Task: estimate the r2SCAN meta-GGA result for antiperovskite Co₃PdN.
Answer: CIELAB lightness 80, CIELAB red-green coordinate a* -5, CIELAB yellow-blue coordinate b* 9 and C* value in CIELAB color space 10

Task: estimate the r2SCAN meta-GGA result for CaPd₂P₂ (I4/mmm).
Answer: CIELAB lightness 71, CIELAB red-green coordinate a* 0.00, CIELAB yellow-blue coordinate b* 4 and C* value in CIELAB color space 4

Task: estimate the r2SCAN meta-GGA result for Sc3P2Te (P-3m1).
Answer: CIELAB lightness 65, CIELAB red-green coordinate a* -1, CIELAB yellow-blue coordinate b* -6 and C* value in CIELAB color space 6

Q: What does r2SCAN meta-GGA give for TiNi₁₂Ge₃ (P4/mmm)?
A: The CIELAB lightness is 84, the CIELAB red-green coordinate a* is 2, the CIELAB yellow-blue coordinate b* is 5 and the C* value in CIELAB color space is 6.

Q: What does r2SCAN meta-GGA give for Ti4NbNi (P4/mmm)?
A: The CIELAB lightness is 81, the CIELAB red-green coordinate a* is 0.00, the CIELAB yellow-blue coordinate b* is 9 and the C* value in CIELAB color space is 9.

Q: What does r2SCAN meta-GGA give for Zr5Si2Sb (I4/mcm)?
A: The CIELAB lightness is 73, the CIELAB red-green coordinate a* is -1, the CIELAB yellow-blue coordinate b* is 2 and the C* value in CIELAB color space is 3.

Task: estimate the r2SCAN meta-GGA result for Y3ZnIn3Ge2 (P-62m).
Answer: CIELAB lightness 79, CIELAB red-green coordinate a* 1, CIELAB yellow-blue coordinate b* -4 and C* value in CIELAB color space 4

Task: estimate the r2SCAN meta-GGA result for HfPtAu (P4/mmm).
Answer: CIELAB lightness 69, CIELAB red-green coordinate a* -1, CIELAB yellow-blue coordinate b* -8 and C* value in CIELAB color space 8

Task: estimate the r2SCAN meta-GGA result for Cu₂SnSe₂S (Cmc2₁).
Answer: CIELAB lightness 61, CIELAB red-green coordinate a* 8, CIELAB yellow-blue coordinate b* 3 and C* value in CIELAB color space 9

Q: What does r2SCAN meta-GGA give for Ca₃Rh₂Zn₉ (Immm)?
A: The CIELAB lightness is 85, the CIELAB red-green coordinate a* is -2, the CIELAB yellow-blue coordinate b* is 9 and the C* value in CIELAB color space is 9.

Q: What does r2SCAN meta-GGA give for MoGeSi (P4/nmm)?
A: The CIELAB lightness is 74, the CIELAB red-green coordinate a* is 0.00, the CIELAB yellow-blue coordinate b* is -4 and the C* value in CIELAB color space is 4.

Task: estimate the r2SCAN meta-GGA result for TaRhGe (Pnma).
Answer: CIELAB lightness 78, CIELAB red-green coordinate a* -2, CIELAB yellow-blue coordinate b* 4 and C* value in CIELAB color space 4

Q: What does r2SCAN meta-GGA give for Ba₂Ir₂Ga (C2/c)?
A: The CIELAB lightness is 75, the CIELAB red-green coordinate a* is -1, the CIELAB yellow-blue coordinate b* is 2 and the C* value in CIELAB color space is 2.

Task: estimate the r2SCAN meta-GGA result for CaMgCuAl (C2/m).
Answer: CIELAB lightness 87, CIELAB red-green coordinate a* 1, CIELAB yellow-blue coordinate b* 1 and C* value in CIELAB color space 1

Task: estimate the r2SCAN meta-GGA result for Ba₄Al₃Ge₅ (P-6m2).
Answer: CIELAB lightness 70, CIELAB red-green coordinate a* -3, CIELAB yellow-blue coordinate b* 2 and C* value in CIELAB color space 4

Task: estimate the r2SCAN meta-GGA result for MgAg₉Ga₂ (P4/mmm).
Answer: CIELAB lightness 94, CIELAB red-green coordinate a* -2, CIELAB yellow-blue coordinate b* 19 and C* value in CIELAB color space 19

Q: What does r2SCAN meta-GGA give for La7Ir5 (C2/m)?
A: The CIELAB lightness is 76, the CIELAB red-green coordinate a* is -1, the CIELAB yellow-blue coordinate b* is 1 and the C* value in CIELAB color space is 2.

Task: estimate the r2SCAN meta-GGA result for ScTiPt₆ (P4/mmm).
Answer: CIELAB lightness 83, CIELAB red-green coordinate a* -5, CIELAB yellow-blue coordinate b* 0.00 and C* value in CIELAB color space 5

Q: What does r2SCAN meta-GGA give for YPd2Au8 (C2/m)?
A: The CIELAB lightness is 79, the CIELAB red-green coordinate a* is 2, the CIELAB yellow-blue coordinate b* is 6 and the C* value in CIELAB color space is 6.

Q: What does r2SCAN meta-GGA give for YHfAl4 (F-43m)?
A: The CIELAB lightness is 83, the CIELAB red-green coordinate a* is -2, the CIELAB yellow-blue coordinate b* is 3 and the C* value in CIELAB color space is 3.

Task: estimate the r2SCAN meta-GGA result for NiCu5 (C2/m).
Answer: CIELAB lightness 84, CIELAB red-green coordinate a* 0.00, CIELAB yellow-blue coordinate b* 5 and C* value in CIELAB color space 5

Q: What does r2SCAN+rVV10 give for InSn4Te5 (Immm)?
A: The CIELAB lightness is 88, the CIELAB red-green coordinate a* is 4, the CIELAB yellow-blue coordinate b* is 3 and the C* value in CIELAB color space is 5.

Task: estimate the r2SCAN meta-GGA result for ordered LaGa₁.₅Al₁.₅ (Pm).
Answer: CIELAB lightness 83, CIELAB red-green coordinate a* 1, CIELAB yellow-blue coordinate b* 3 and C* value in CIELAB color space 3

Task: estimate the r2SCAN meta-GGA result for Ti₆Sn₂C (Fm-3m).
Answer: CIELAB lightness 77, CIELAB red-green coordinate a* -7, CIELAB yellow-blue coordinate b* 6 and C* value in CIELAB color space 9

Task: estimate the r2SCAN meta-GGA result for NiRuSi (Pnma).
Answer: CIELAB lightness 77, CIELAB red-green coordinate a* -3, CIELAB yellow-blue coordinate b* 3 and C* value in CIELAB color space 5

Q: What does r2SCAN meta-GGA give for BaAg2Si2 (P4/nmm)?
A: The CIELAB lightness is 75, the CIELAB red-green coordinate a* is 5, the CIELAB yellow-blue coordinate b* is 18 and the C* value in CIELAB color space is 19.

Q: What does r2SCAN meta-GGA give for Dy₆Zn₂₃ (Fm-3m)?
A: The CIELAB lightness is 81, the CIELAB red-green coordinate a* is 0.00, the CIELAB yellow-blue coordinate b* is 1 and the C* value in CIELAB color space is 1.

Q: What does r2SCAN+rVV10 give for Ca2ZnBi2 (Ibam)?
A: The CIELAB lightness is 73, the CIELAB red-green coordinate a* is 0.00, the CIELAB yellow-blue coordinate b* is -2 and the C* value in CIELAB color space is 2.

Task: estimate the r2SCAN meta-GGA result for CaIrZnGa (C2/m).
Answer: CIELAB lightness 75, CIELAB red-green coordinate a* 4, CIELAB yellow-blue coordinate b* 1 and C* value in CIELAB color space 4

Task: estimate the r2SCAN meta-GGA result for Cu2Ag3Au2 (Cmmm).
Answer: CIELAB lightness 87, CIELAB red-green coordinate a* 4, CIELAB yellow-blue coordinate b* 8 and C* value in CIELAB color space 9

Q: What does r2SCAN meta-GGA give for Y₃Mg₄Rh₄ (Immm)?
A: The CIELAB lightness is 83, the CIELAB red-green coordinate a* is 1, the CIELAB yellow-blue coordinate b* is 5 and the C* value in CIELAB color space is 6.

Q: What does r2SCAN meta-GGA give for BaCuSi₂ (Pmmn)?
A: The CIELAB lightness is 74, the CIELAB red-green coordinate a* is -4, the CIELAB yellow-blue coordinate b* is -3 and the C* value in CIELAB color space is 5.